Simulation summary

The (100) face of rutile-type IrO2 (6.8 Å thick layer) was studied in GGA-PBE, where its mean distance to the nearest neighbour equals 1.960 Å, its distance between the film's outermost nuclei equals 6.560 Å and its shortest distance between two atoms equals 1.956 Å.

Within vdW-DF-cx, the (010) face of Ag3In2BiO6 (C2/m, monoclinic) (15.3 Å thick layer) (remark: doubtful: it includes the strain energy of another functional's geometry) is found to have a surface energy of 1.07 J/m².